r2SCAN+U gives LiMnBO3 (space group P-6) (at 300 K) a median mean free path of heat carriers of 34 nm, a median phonon group velocity (heat-carrying modes) of 3.9 km s⁻¹ and a thermal-conductivity-weighted median phonon lifetime of 8.2 ps. DFT-r2SCAN gives chromium disilicide (CrSi2) (space group Fddd, #70) (absolute temperature 600 K) a median mean free path of heat carriers of 10 nm, a median phonon group velocity (heat-carrying modes) of 4.3 km s⁻¹ and a thermal-conductivity-weighted median phonon lifetime of 2.9 ps. DFT-r2SCAN gives Mg2Na3O16P5 (space group P2/c, #13) (absolute temperature 600 K) a median mean free path of heat carriers of 2.8 nm, a median phonon group velocity (heat-carrying modes) of 2.5 km s⁻¹ and a thermal-conductivity-weighted median phonon lifetime of 1.1 ps. r2SCAN+rVV10 predicts that Mg3In2Se6 (space group R3) (at 300 K) has a median mean free path of heat carriers of 81 nm, a median phonon group velocity (heat-carrying modes) of 1.7 km s⁻¹ and a thermal-conductivity-weighted median phonon lifetime of 48 ps. DFT-r2SCAN predicts that Cd2GeAs4 (space group Pnma) (at 600 K) has a median mean free path of heat carriers of 56 nm, a median phonon group velocity (heat-carrying modes) of 1.7 km s⁻¹ and a thermal-conductivity-weighted median phonon lifetime of 27 ps. DFT-r2SCAN gives N6Ta5 (space group P6_3/mcm, #193) (absolute temperature 300 K) a median mean free path of heat carriers of 41 nm, a median phonon group velocity (heat-carrying modes) of 2.5 km s⁻¹ and a thermal-conductivity-weighted median phonon lifetime of 18 ps. r2SCAN+U predicts that Sc2CrVO6 (space group R3) (at 300 K) has a median mean free path of heat carriers of 40 nm, a median phonon group velocity (heat-carrying modes) of 4.1 km s⁻¹ and a thermal-conductivity-weighted median phonon lifetime of 8.0 ps. DFT-r2SCAN gives CuLiO2 (space group C2/m, #12) (absolute temperature 300 K) a median mean free path of heat carriers of 17 nm, a median phonon group velocity (heat-carrying modes) of 4.5 km s⁻¹ and a thermal-conductivity-weighted median phonon lifetime of 3.4 ps. r2SCAN+U gives Ba4Mn3ZrO12 (space group R-3m) (at 600 K) a median mean free path of heat carriers of 13 nm, a median phonon group velocity (heat-carrying modes) of 2.9 km s⁻¹ and a thermal-conductivity-weighted median phonon lifetime of 5.2 ps. DFT-r2SCAN predicts that CaYCuTeS2 (space group Cmcm) (at 600 K) has a median mean free path of heat carriers of 13 nm, a median phonon group velocity (heat-carrying modes) of 2.3 km s⁻¹ and a thermal-conductivity-weighted median phonon lifetime of 5.0 ps. DFT-r2SCAN gives BaGaOP (space group P3m1, #156) (absolute temperature 600 K) a median mean free path of heat carriers of 11 nm, a median phonon group velocity (heat-carrying modes) of 2.3 km s⁻¹ and a thermal-conductivity-weighted median phonon lifetime of 4.5 ps. DFT-r2SCAN gives Ba3SrMg2Si4O14 (space group Cm) (at 600 K) a median mean free path of heat carriers of 15 nm, a median phonon group velocity (heat-carrying modes) of 2.8 km s⁻¹ and a thermal-conductivity-weighted median phonon lifetime of 5.8 ps. r2SCAN+U predicts that orthorhombic holmium orthoferrite (absolute temperature 600 K) has a median mean free path of heat carriers of 20 nm, a median phonon group velocity (heat-carrying modes) of 2.8 km s⁻¹ and a thermal-conductivity-weighted median phonon lifetime of 6.4 ps. DFT-r2SCAN gives Ca2NbO6Y (space group P2_1/c, #14) (absolute temperature 300 K) a median mean free path of heat carriers of 15 nm, a median phonon group velocity (heat-carrying modes) of 3.5 km s⁻¹ and a thermal-conductivity-weighted median phonon lifetime of 3.9 ps. r2SCAN+U gives CoLaO6Te (space group P312, #149) (absolute temperature 300 K) a median mean free path of heat carriers of 29 nm, a median phonon group velocity (heat-carrying modes) of 2.9 km s⁻¹ and a thermal-conductivity-weighted median phonon lifetime of 10 ps. DFT-r2SCAN gives Ga2SeSi (space group I-42d, #122) (absolute temperature 300 K) a median mean free path of heat carriers of 110 nm, a median phonon group velocity (heat-carrying modes) of 2.5 km s⁻¹ and a thermal-conductivity-weighted median phonon lifetime of 41 ps. DFT-r2SCAN gives yttrium oxytungstate (Y2WO6) (space group P4_2/mnm, #136) (absolute temperature 600 K) a median mean free path of heat carriers of 8.9 nm, a median phonon group velocity (heat-carrying modes) of 3.0 km s⁻¹ and a thermal-conductivity-weighted median phonon lifetime of 2.3 ps. r2SCAN+rVV10 gives PtSe4 (space group P2_1/c, #14) (absolute temperature 300 K) a median mean free path of heat carriers of 59 nm, a median phonon group velocity (heat-carrying modes) of 2.0 km s⁻¹ and a thermal-conductivity-weighted median phonon lifetime of 24 ps. r2SCAN+U predicts that MnO6Sm2Ti (space group P2_1/c, #14) (absolute temperature 600 K) has a median mean free path of heat carriers of 20 nm, a median phonon group velocity (heat-carrying modes) of 3.0 km s⁻¹ and a thermal-conductivity-weighted median phonon lifetime of 5.5 ps. DFT-r2SCAN gives B1 zinc oxide (absolute temperature 300 K) a median mean free path of heat carriers of 31 nm, a median phonon group velocity (heat-carrying modes) of 3.5 km s⁻¹ and a thermal-conductivity-weighted median phonon lifetime of 7.9 ps. r2SCAN+rVV10 predicts that O7STe2 (space group Pmn2_1, #31) (absolute temperature 300 K) has a median mean free path of heat carriers of 16 nm, a median phonon group velocity (heat-carrying modes) of 2.0 km s⁻¹ and a thermal-conductivity-weighted median phonon lifetime of 7.3 ps. DFT-r2SCAN gives cadmium orthosilicate (Cd2SiO4) (space group Fddd, #70) (absolute temperature 600 K) a median mean free path of heat carriers of 12 nm, a median phonon group velocity (heat-carrying modes) of 2.5 km s⁻¹ and a thermal-conductivity-weighted median phonon lifetime of 4.1 ps. r2SCAN+U predicts that CoSiF6 (space group R-3) (at 600 K) has a median mean free path of heat carriers of 11 nm, a median phonon group velocity (heat-carrying modes) of 3.5 km s⁻¹ and a thermal-conductivity-weighted median phonon lifetime of 3.0 ps. DFT-r2SCAN predicts that ruarsite (AsRuS) (absolute temperature 600 K) has a median mean free path of heat carriers of 51 nm, a median phonon group velocity (heat-carrying modes) of 3.6 km s⁻¹ and a thermal-conductivity-weighted median phonon lifetime of 12 ps. DFT-r2SCAN gives Cu4O5Pt (space group P2/m, #10) (absolute temperature 300 K) a median mean free path of heat carriers of 98 nm, a median phonon group velocity (heat-carrying modes) of 3.0 km s⁻¹ and a thermal-conductivity-weighted median phonon lifetime of 31 ps. r2SCAN+U gives Nd2NiMnO6 (space group P21/c) (at 300 K) a median mean free path of heat carriers of 75 nm, a median phonon group velocity (heat-carrying modes) of 3.1 km s⁻¹ and a thermal-conductivity-weighted median phonon lifetime of 18 ps. DFT-r2SCAN predicts that CoCuGeS4 (space group Imma, #74) (absolute temperature 600 K) has a median mean free path of heat carriers of 66 nm, a median phonon group velocity (heat-carrying modes) of 3.4 km s⁻¹ and a thermal-conductivity-weighted median phonon lifetime of 15 ps. DFT-r2SCAN predicts that AgCaP (space group Pnma, #62) (absolute temperature 300 K) has a median mean free path of heat carriers of 28 nm, a median phonon group velocity (heat-carrying modes) of 2.3 km s⁻¹ and a thermal-conductivity-weighted median phonon lifetime of 12 ps. DFT-r2SCAN gives Ni3S8Ta2 (space group Pbam, #55) (absolute temperature 300 K) a median mean free path of heat carriers of 110 nm, a median phonon group velocity (heat-carrying modes) of 2.4 km s⁻¹ and a thermal-conductivity-weighted median phonon lifetime of 38 ps. DFT-r2SCAN predicts that lithium disilicate (Li2Si2O5) (space group Pbcn, #60) (absolute temperature 300 K) has a median mean free path of heat carriers of 62 nm, a median phonon group velocity (heat-carrying modes) of 4.1 km s⁻¹ and a thermal-conductivity-weighted median phonon lifetime of 15 ps. r2SCAN+U predicts that Cr2O5P (space group C2/c, #15) (absolute temperature 600 K) has a median mean free path of heat carriers of 4.2 nm, a median phonon group velocity (heat-carrying modes) of 3.5 km s⁻¹ and a thermal-conductivity-weighted median phonon lifetime of 1.3 ps. r2SCAN+rVV10 gives GaNa3P4Sr3 (space group P6_3mc, #186) (absolute temperature 600 K) a median mean free path of heat carriers of 15 nm, a median phonon group velocity (heat-carrying modes) of 2.7 km s⁻¹ and a thermal-conductivity-weighted median phonon lifetime of 5.3 ps.